First-principles data

- Ge₅Si (space group P3m1), at 1 GPa: PET-OMat-S (machine-learned potential) lowest optical phonon at the zone centre (negative if imaginary) 54.53 cm⁻¹
- FeS, sheet, +1.5% uniaxial strain in its plane, at right angles to a shortest lattice vector, other dimensions held: DFT (LDA) computed band gap 0.00 eV